Calculated properties

r2SCAN meta-GGA run on CsK2CdH5 (space group I4/mcm) finished: NN Cd–H separation = 1.84 Å, NN K–H separation = 2.82 Å, NN Cs–H separation = 3.02 Å
r2SCAN meta-GGA run on B2 YAu (space group Pm-3m) (remark: metallic, and in good metals electrons carry most of the heat) finished: electronic thermal conductivity from the Wiedemann–Franz law at 300 K = 27 W m-1 K-1, Pugh's ductility index (B/G) = 2.74, vl = 3.71 km s⁻¹, transverse sound velocity = 1.84 km s⁻¹, mean sound speed = 2.06 km s⁻¹, ΘD = 216 K, theoretical minimum κL = 0.51 W m-1 K-1
r2SCAN meta-GGA run on AgCuO2 (space group P2/m, monoclinic) finished: NN Cu–O separation = 1.85 Å, NN Ag–O separation = 2.18 Å
r2SCAN meta-GGA run on Sc2AsSe (space group Pmmn, orthorhombic) finished: stiffness coefficient c11 = 160 GPa, stiffness coefficient c12 = 33.5 GPa, stiffness coefficient c13 = 66.9 GPa, stiffness coefficient c22 = 210 GPa, stiffness coefficient c23 = 32.0 GPa, stiffness coefficient c33 = 155 GPa